Calculated properties

When Ga8Se5S3 [P3m1] (-1% biaxial strain in the (0001) plane) is calculated with r2SCAN+D3(BJ), the energy relative to the unstrained cell is 1.995 meV/atom and the mean in-plane stress, positive in tension is -1.391 GPa.
When InGaSeTe [Fmmm] (+0.75% biaxial strain in the (001) plane) is calculated with r²SCAN, the energy relative to the unstrained cell is 0.494 meV/atom and the mean in-plane stress, positive in tension is 0.431 GPa.
We ran PET-OMAD-S (machine-learned potential) on Hf6CoBi2 [P-62m] (+1.5% biaxial strain in the (0001) plane) and found that its energy relative to the unstrained cell is 3.473 meV/atom and its mean in-plane stress, positive in tension is 2.052 GPa.
When tetragonal Fe5Ni2Pt3 [P4/mmm] ([100] axis strained by +1.5%, remaining dimensions unchanged) is calculated with PET-OMat-S (machine-learned potential), the energy relative to the unstrained cell is 2.141 meV/atom and the uniaxial stress, positive in tension is 2.008 GPa.
We ran SevenNet-0 (machine-learned potential) on VO2 [I4/mmm] (+3% uniaxial strain along [001], other dimensions held) and found that its energy relative to the unstrained cell is 6.676 meV/atom and its uniaxial stress, positive in tension is 2.851 GPa.
When rhombohedral Hf3N8Si3 [R3] (+1% [1-100] uniaxial strain) is calculated with PBEsol, the energy relative to the unstrained cell is 0.570 meV/atom and the uniaxial stress, positive in tension is 1.676 GPa.
We ran PBEsol on orthorhombic BaCa2O9Ti3 [Cmmm] ((100) plane strained biaxially by +1%) and found that its energy relative to the unstrained cell is 2.367 meV/atom and its mean in-plane stress, positive in tension is 3.489 GPa.
We ran rev-vdW-DF2 on monoclinic Ge2SSe3Sn2 [Pm] ((001) plane strained biaxially by -3%) and found that its energy relative to the unstrained cell is 13.34 meV/atom and its mean in-plane stress, positive in tension is -2.713 GPa.